Within r²SCAN on r²SCAN+rVV10 geometries, the reaction Si-O + H2S → Si-SH + H-O of one molecule with one Si-O bond in amorphous SiO$_{2}$ with one OH group per six Si atoms (Si$_{36}$O$_{75}$H$_{6}$ model) (scission of a representative 1.59 Å bond, with 4 O around the attacked silicon and 2 Si subtending 172° at the leaving oxygen) (remark: barely checked against measurements; the glass is a bond-switching model; probably about 0.2 eV too low, to judge by coupled cluster on molecules; the attacked bond doesn't fully break) is found to have a ΔE‡ (relative to the separated gas molecule and glass) of 2.58 eV and an activation energy relative to the molecule's lowest-energy state next to the bond of 1.98 eV.
a Ge vacancy near the relaxed Si$_{0.25}$Ge$_{0.75}$(001)/SiO$_{2}$ interface (d$_{int}$ = 6.1 Å in Si$_{0.25}$Ge$_{0.75}$ (interface #2), 1NN shell: 3 Ge, 1 Si) was studied in HSE06 (remark: one site in one model), where its total spin magnetization in charge state -4 equals 0.00 μB and its closest Ge–Ge distance across the vacancy at charge -4 equals 3.05 Å.
Within r2SCAN, the fcc Cu Σ5(210)[001] symmetric tilt grain boundary with substitutional Ru (one Ru per 0.14 nm² of grain boundary, 0 K tensile test along the boundary normal without Poisson contraction, 30-site bicrystal, smallest width 3.6 Å, boundary separation 12 Å, strain referenced to the pristine bicrystal length, tensile positive) (remark: not fully relaxed) is found to have a tensile stress at 30% strain of 14.9 GPa.
An ordered alloy with Mg substituting for 1 of 16 W atoms in W [No. 229] (charge-neutral W$_{15}$Mg cell with Pm-3m symmetry, uniaxial tensile loading along [100], all other stress components relaxed to zero) was studied in r2SCAN, where its volumetric strain at a tensile strain of 15% equals 4.9 %, its volumetric strain at a tensile strain of 17.5% equals 5.2 % and its volumetric strain at a tensile strain of 20% equals 5.2 %.
Within r²SCAN+rVV10, the band of the antisymmetric Al-N stretch of NH bonded to three Al (one mode per cell) at the reacting site after the step N-H* + Hf(NEtMe)4 → N-Hf(NEtMe)3* + HNEtMe on AlN(10-10), with one NH2 on each top Al and one H on each top N (0.9 nm² cell) (remark: the product may have lower forms) is found to have a mean bond distance of the stretching bonds of 1.886 Å.
Within r²SCAN on HSE06 geometries, a Sr substitutional on Ga ($\mathrm{Sr_{Ga}}$) in monoclinic Ga$_{2}$O$_{3}$ (charge 0, spin 1/2, on the Ga site with 6 O at a mean 2.00 Å, about C1 symmetry, nucleus: Ga with 6 O at 1.93 to 2.09 Å, 2.09 Å from the atom with the most spin) (remark: a lower, rearranged state exists) is found to have a Voronoi spin population of the atom of -0.003 electrons.
The complex formed by a H interstitial defect and a Si substitutional on Y ($\mathrm{H_{i}}$–$\mathrm{Si_{Y}}$) in cubic Y$_{2}$O$_{3}$ (charge +2, C1 symmetry, local vibrational mode: the 2nd highest of 7, a bend or wag of H across its bond to O) was studied in HSE06 at r²SCAN's lattice, where its harmonic frequency ω equals 981 cm⁻¹.
chlorine substituting for cobalt at the coincidence interface of B20-structure CoSi(001) with titanium (0001) (one impurity atom per 1.15 nm², near-coincidence match of 6:15 surface cells, in-plane rotation 0°, misfit accommodated by straining the titanium 3.4% and -0.5%) was studied in r2SCAN (remark: not checked against measurements; an idealized interface, with no sites tried inside the Ti; the partner has distorted; r2SCAN probably overstates its magnetism; a lower, rearranged form isn't counted; the host has moments that may be an artifact; the interface was relaxed in a higher electronic state; the solute relaxes over 1 Å off that site), where its E$_{seg}$,min (from a substitutional site in bulk CoSi, negative if bound) equals -5.93 eV.
the aqueous cleavage of the Ge-Ge bond of GeH2-Ge on an edge of a ten-atom cage cut from germanium and capped with H, as on a (100) face (a cluster model of germanium) by F⁻ (extra explicit H2O: 3, etchant: 1 mol/L, pathway: direct, no adduct) was studied in r²SCAN-D4/SMD//B3LYP-D4 (remark: this method missed its lab check; ωB97M-V's barriers for Ge and SiGe are far above those from measured etch rates), where its ΔG‡(25 °C, largest rise from reactants or any earlier minimum) equals 142.2 kJ/mol and its log10 of the Eyring rate constant per bond (s⁻¹) at 25 °C and 1 M etchant equals -12.1.
Within r2SCAN, an O atom (bonded to 4 In; 3.20 Å from the defect) at interstitial H (charge -1; as a hydroxyl; nearest metals In at 2.5 Å, In at 2.7 Å, In at 2.7 Å, In at 2.7 Å and In at 2.8 Å) in amorphous ternary oxide containing indium and gallium in a mole ratio of 2 to 1 (remark: such values missed their lab check; a learned potential made the glass; metals trap two of the electrons, and in HSE06 such forms are almost never as stable as charge +1; includes a lasting rearrangement of the glass) is found to have a ¹⁷O C_Q of -3.66 MHz and a quadrupolar asymmetry of 0.54.
Within r²SCAN ΔSCF on r²SCAN+rVV10 geometries, an O atom (in C2H6InO3; bonded to C and O) of the adsorbed product of the step O-InMe2* + O3 → O-InMe(CH2-OOOH)* (earlier: InMe3 binds at O-H and loses Me as CH4) on In$_{2}$O$_{3}$(111) (bixbyite, hydroxylated, bridging OH: 3.4 nm⁻²) (surface coverage 0.56 nm⁻²) (remark: its lab check passed, but had no case like this; the product may have lower forms; less sure, as electrons probably drifted into a level that the hole pulls down) is found to have an O 1s binding energy (referenced to the vacuum level of the adsorbate-free surface, calibrated to one measured line) of 537.82 eV, an O 1s BE shift from the substrate signal of 3.95 eV and an O 1s XPS shift due to final-state effects, measured from the substrate's own peak of 0.74 eV.
the reaction Ru(acac)2(CO)2* → Ru(CH3C(O)CHC(CH2)O)(acac)(CO)2* + H* on Ru(10-15) (acac: acetylacetonate) was studied in r²SCAN+rVV10//rev-vdW-DF2 (remark: the same calculation in rev-vdW-DF2 missed its lab check; the barrier may be far too high, as the path may not begin at the reactant's lowest pose), where its activation energy from the adsorbed reactant equals 0.34 eV.
Within B3LYP-D4/C-PCM, the first transition state of In-N bond breaking in the aqueous etching of InN by HCl (modeled with the InCl$_{2}$(H$_{2}$O)-NHIn(OH)$_{2}$(H$_{2}$O) cluster) (3 further explicit waters, etchant at 1 mol/L, its parts already together, a path on which the metal first binds the new group; at this point: In-Cl forms) is found to have an interatomic distance r(In-N) for the bond to the departing group of 2.198 Å, an absolute value of the imaginary frequency of 58 cm⁻¹, an In-Cl distance (forming bond) of 3.191 Å and an angle between the forming bond and the leaving-group bond of 76 degrees.
The reaction SiH2Cl* + H* → SiH2* + HCl(g) (elimination from an adsorbed fragment; the group's Cl leaves with the other site's H) at the two atoms of one dimer (Ge-SiH2Cl and Ge-H) on Ge(001)-(2×1) with all other surface sites capped by H (2.56 nm² slab cell) was studied in transition-state theory on ωB97M-V//r²SCAN+rVV10 (remark: not checked against measurements; a lower path may exist), where its log10 k$_{IS}$→TS (k in s⁻¹, IS = start of the path) at 300 °C equals -12.0, its log10 k$_{IS}$→TS (k in s⁻¹, IS = start of the path) at 400 °C equals -8.2 and its log10 k$_{IS}$→TS (k in s⁻¹, IS = start of the path) at 500 °C equals -5.4.
The C PKA in SiC [No. 186] (4H structure, 0 K, supercell of 192 atoms, struck atom 4-fold coordinated by Si on one of the symmetry-distinct sites, initial kinetic energy 97.2 eV, directed ≈3° from [000$\bar{1}$] and 3° from the line to a bonded atom, aimed 0.1 Å wide of the Si atom 1.9 Å down the path, one simulation) was studied in r2SCAN (remark: not checked against measurements), where its trajectory's peak potential energy above that of the defect-free crystal equals 71.26 eV.
Within r2SCAN, an O atom (bonded to 3 In and 1 Ga at 1.99 to 2.30 Å) in a-InGaZnO (In:Ga:Zn = 2:3:1) (melt-quench model no. 5, without defects) (remark: such values missed their lab check; a learned potential made the glass; the sign means little, as η is near 1) is found to have a ¹⁷O C_Q of -2.05 MHz and a quadrupolar asymmetry of 0.94.